We ran r²SCAN+rVV10 on LiIn5Se8 [P-42m] and found that its average Bader volume of Li is 3.8 Å³, its average Bader volume of In is 21.1 Å³ and its average Bader volume of Se is 35.4 Å³.
When Lu2FeTiO6 [P-1] is calculated with r²SCAN+U, the average Bader volume of Lu is 12.4 Å³, the average Bader volume of Fe is 9.6 Å³, the average Bader volume of Ti is 6.6 Å³ and the average Bader volume of O is 12.8 Å³.
We ran r2SCAN on MgCr2O7 [P21] and found that its average Bader volume of Mg is 4.9 Å³, its average Bader volume of Cr is 7.3 Å³ and its average Bader volume of O is 16.8 Å³.
When Sc2HfRh [P4/mmm] is calculated with r2SCAN, the average Bader volume of Sc is 11.8 Å³, the average Bader volume of Hf is 30.0 Å³ and the average Bader volume of Rh is 25.9 Å³.